Simulation summary

Q: What does r²SCAN+rVV10 give for the (100) surface of defect chalcopyrite Al$_{2}$CdTe$_{4}$ (space group #82) (remark: about 0.4 eV less on a face of like energy)?
A: The electron affinity (semilocal DFT) is 4.06 eV and the VBM depth below vacuum (semi-local functional) is 6.16 eV.

Q: What does r²SCAN+rVV10 give for orthorhombic ordered Hg$_{0.6}$Zn$_{0.4}$Se$_{0.8}$S$_{0.2}$ (space group #44)?
A: The bulk modulus is 60 GPa.

Task: estimate the r2SCAN meta-GGA result for half-Heusler AsIrZr (space group #216).
Answer: bulk modulus 170 GPa

Task: estimate the the study of a defect (r²SCAN, against HSE06's band edges) result for Co$_{\mathrm{Fe}}$ in arsenopyrite (AsFeS).
Answer: ΔH$_{f}$ of the defect at E$_{F}$ = E$_{VBM}$ + E$_{g}$/2 in its most favorable growth limit 0.40 eV

Task: estimate the r²SCAN+rVV10 result for the (22-1) surface of monoclinic Ag$_{8}$In$_{7}$Se$_{8}$TcTe$_{8}$ (space group #5).
Answer: γ$_{surf}$ 0.43 J/m²

Task: estimate the the Bethe-Salpeter equation (on r²SCAN's bands) result for hexagonal InLuO$_{3}$ (space group #185) (gap: HSE06).
Answer: BSE-calculated electron–hole binding energy of the lowest-lying spin-singlet exciton 0.260 eV, splitting between the lowest singlet and the lowest bright exciton 58 meV, energy difference ΔE between the first non-dark singlet state and the lowest singlet state 58 meV, total oscillator strength per unit volume of the lowest-energy bright exciton 0.48 per nm³, polarization-maximized oscillator strength of the lowest bright excitonic transition 0.7 per nm³ and E(S$_{1}$) − E(T$_{1}$) 11.4 meV

Q: What does r²SCAN+rVV10 give for the (102) surface of chalcopyrite AlCuS$_{2}$ (space group #122)?
A: The γ$_{surf}$ is 0.86 J/m².

Task: estimate the r2SCAN meta-GGA result for the (10-10) surface of Lu2Mn12P7 (space group P-6) (remark: on the Mn2P side of (10−10), with the saddle 0.29 eV below the gas).
Answer: kinetic barrier to dissociative adsorption of H$_{2}$ gas with the r2SCAN meta-GGA 0 eV

Task: estimate the r²SCAN+rVV10, averaged at 300 K result for orthorhombic Al$_{4}$CaO$_{8}$Pb (space group #44).
Answer: avg. m$_{h}$* 4.23 m_0

Task: estimate the r²SCAN+rVV10 result for monoclinic Rb$_{2}$Te$_{3}$Zr (space group #14).
Answer: atomic volume 38.2 A^3/atom

Q: What does r2SCAN meta-GGA give for monoclinic Cl$_{6}$TlW (space group #8)?
A: The ΔH$_{f}$ is -1.12 eV atom⁻¹.

Task: estimate the r²SCAN+rVV10 result for orthorhombic NaCN$_{2}$H (space group #57).
Answer: G 18 GPa and Young's modulus 46 GPa